First-principles data

According to r2SCAN on HSE06 geometries, an aluminum–vacancy defect pair (Al(Ge)–V(O)) in rutile germanium(IV) oxide (charge 0, spin 1/2, about C2v symmetry, nucleus: Ge with 6 O at 1.87 to 1.91 Å, 3.42 Å from the atom with the most spin, mean of 4 alike) (remark: this charge is never the stable one) has a C_Q(⁷³Ge) of 14.9 MHz and a spin-up minus spin-down electron count in the atom's Voronoi cell of 0.005 electrons.